| crystal | symmetry | functional | V/N [Å³/atom] |
|---|---|---|---|
| Ni1 Pd2 Ti1 | P4/mmm, tetragonal | DFT-r2SCAN | 13.7 |
| Rh1 Ta1 Zn1 | P6₃/mmc, hexagonal | DFT-r2SCAN | 14.8 |
| Ga1 Sb5 Sn4 | R3m, rhombohedral | r2SCAN+rVV10 | 37.5 |
| O8 Pt3 Ra2 | C2/m, monoclinic | DFT-r2SCAN | 16.0 |
| Pd3CuAg2 | Cmmm | DFT-r2SCAN | 15.1 |
| Ni4Pd3Pt2 | C2/m | DFT-r2SCAN | 13.3 |
| Ge12 Mn19 | C2, monoclinic | DFT-r2SCAN | 15.4 |
| Mn3PaO8 | C2/m | r2SCAN+U | 11.9 |